Simulation summary

Calculations on the point defect Vac_S^× (site 2 of 3) in Zn6S5Se in C222 (24-site supercell, all Δμ = 0 relative to the elemental phases) with r2SCAN yield a formation enthalpy of 4.06 eV. With PBEsol, we obtain for the point defect Vac_Na^× in cubic Na2WO4 (28-site supercell, all Δμ = 0 relative to the elemental phases) a formation enthalpy of 5.13 eV. Calculations on the point defect Vac_Zn^× (site 2 of 2) in HgZn2S3 in R3 (24-site supercell, all Δμ = 0 relative to the elemental phases) with PET-MAD-S 1.6 (machine-learned potential) yield a formation enthalpy of 4.17 eV. With PBEsol, we obtain for the point defect Vac_Mo^× in Mo3S3I in R-3 (28-site supercell, all Δμ = 0 relative to the elemental phases) a formation enthalpy of 2.53 eV. Calculations on a neutral O vacancy (site 2 of 8) in MgGeNb2O8 in Cm (36-atom cell, from the pure elements) with r2SCAN yield a formation enthalpy of 5.40 eV. With PET-OMAD-S+D3(BJ) (machine-learned potential), we obtain for the point defect Vac_S^× (site 6 of 10) in ordered W0.8Mo0.2S2 in R3m (45-site supercell, all Δμ = 0 relative to the elemental phases) a formation enthalpy of 3.41 eV. With HSE06, we obtain for the point defect Mn_Cl^× (site 2 of 2) in Na2PbMnCl6 in R3 (30-site supercell, all Δμ = 0 relative to the elemental phases) a formation enthalpy of 4.89 eV. With HSE06, we obtain for the point defect Vac_La^× in LaPt4Zn in F-43m (24-site supercell, all Δμ = 0 relative to the elemental phases) (remark: doubtful: it includes the strain energy of another functional's geometry) a formation enthalpy of 4.59 eV.